First-principles data

Mo2N (I41/amd, no. 141), Ag(i)
functional: PBEsol on r2SCAN geometries
remark: not checked against measurements; the host's order may not be its lowest; the perfect host can distort, which makes this less sure; a lower, rearranged form of the interstitial may be missing
heat of solution of Ag from bulk silver: 5.75 eV

amorphous Si40C44H60 (SiC:H, [H] = 42 at.%), one He atom, at one cell's lowest site, centred 2.37 Å from the nearest atom of the undisturbed glass, closest contact He to H 2.40 Å
functional: PBE0-D3(BJ) on r2SCAN+rVV10 geometries
remark: not checked against measurements; the glass is a bond-switching model
dissolution energy (referenced to the free gas, negative if favorable): -0.03 eV

an extra Ru atom in amorphous Ta3N5, charge +2, Fermi level at mid-gap, mean over cells' lowest sites
functional: DD-PBE0 on r2SCAN geometries
remark: not checked against measurements; a learned potential made the glass; the glass settled further in some cells
E_sol (ref. free Ru atom): -6.69 eV

interstitially incorporated Mo in H-containing amorphous SiBCN (8% H), charge 0, mean over cells' lowest sites
functional: HSE06 on r2SCAN geometries
remark: not checked against measurements; the glass is a bond-switching model; the guest binds to a flaw of the glass in some cells; the glass settled further in some cells
E_sol (ref. free Mo atom): -4.73 eV

TaN (P-6m2), Ni on Ta's site
functional: RPBE on r2SCAN geometries
remark: not checked against measurements
solution energy of Ni relative to bulk Ni and bulk Ta: 3.16 eV

an extra Cd atom in hydrogenated amorphous silicon carbonitride (SiCN:H) with 39% H, charge +2, Fermi level at mid-gap, mean over cells' lowest sites
functional: DFT (r2SCAN)
remark: not checked against measurements; the glass is a bond-switching model; the glass settled further in some cells
formation energy with μ_Cd = E(bulk Cd): 3.56 eV
E_sol (ref. free Cd atom): 2.49 eV

Li_i in amorphous Sc2O3, charge +1, Fermi level at mid-gap, mean over cells' lowest sites
functional: DD-PBE0 on r2SCAN geometries
remark: not checked against measurements; a learned potential made the glass
E_sol (ref. free Li atom): -3.56 eV

low-density amorphous SiO2, one Ar atom, at one cell's lowest site, centred 3.37 Å from the nearest atom of the undisturbed glass, closest contact Ar to O 3.38 Å
functional: r2SCAN+rVV10
remark: not checked against measurements; the glass is a bond-switching model
dissolution energy (referenced to the free gas, negative if favorable): -0.21 eV
E_sol(with ZPE) − E_sol(without ZPE): 0.01 eV

Ti5Si3 (P63/mcm, no. 193), Cu(i)
functional: RPBE on r2SCAN geometries
remark: not checked against measurements
heat of solution of Cu from bulk copper: 1.31 eV

amorphous Nb2O5, one H2 molecule, at one cell's lowest site, centred 2.46 Å from the nearest atom of the undisturbed glass, closest contact H to Nb 2.46 Å
functional: PBE0-D3(BJ) on r2SCAN+rVV10 geometries
remark: not checked against measurements; a learned potential made the glass
dissolution energy (referenced to the free gas, negative if favorable): -0.20 eV

organosilicate glass (SiCOH) with one methyl group to each Si (modelled as Si22C22O33H66), one CO2 molecule, at one cell's lowest site, centred 2.34 Å from the nearest atom of the undisturbed glass, closest contact O to H 2.45 Å
functional: PBE0-D3(BJ) on r2SCAN+rVV10 geometries
remark: not checked against measurements; the glass is a bond-switching model
dissolution energy (referenced to the free gas, negative if favorable): -0.31 eV

Ru_i in amorphous Nb2O5, charge 0, mean over cells' lowest sites
functional: r2SCAN+rVV10 on r2SCAN geometries
remark: not checked against measurements; a learned potential made the glass; the glass settled further in some cells
formation energy with μ_Ru = E(bulk Ru): 1.74 eV
E_sol (ref. free Ru atom): -4.93 eV